Computed values

- DyNiIn2 (space group Cmcm), (010) surface, 10.2 Å film: PBEsol average nearest-neighbor distance 2.713 Å, vertical distance between the film's topmost and bottommost nuclei 8.439 Å, shortest interatomic distance d_min 2.623 Å
- Sc2Ti2N3 (space group P-1, #2), oxygen at the nitrogen position (next to 4 Sc and 2 Ti), sublattice concentration 1/15: HSE06 DOS near E_F (about ±0.4 eV) 0.277 states/eV per atom
- Sr2ZnO3 (space group C2/c), Al substituting for Zn, 1 in 4: HSE06 computed width of the largest electronic gap close to E_F 3.434 eV, computed HOMO-LUMO energy gap ΔE_HL 0.000 eV
- LaAu2GaSi(100) surface (space group P4/nmm, #129), slab thickness = 10.8 Å: HISS DOS near E_F (about ±0.2 eV) 0.343 states/eV per atom
- WNi2Cu(110) surface (space group P4/mmm, #123), slab thickness = 7.5 Å: HSE06 (remark: doubtful: it includes the strain energy of another functional's geometry) surface formation energy 2.46 J/m²
- Sr2CaI6, sheet: r2SCAN+rVV10 VBM depth below vacuum 7.19 eV
- MoCrAs2P2 (space group Cm): PBEsol ΔH_f -0.40 eV atom⁻¹
- TiW2Mn (space group F-43m, #216), chromium at the manganese position, sublattice concentration 1/8: PBEsol ΔE_sub 0.29 eV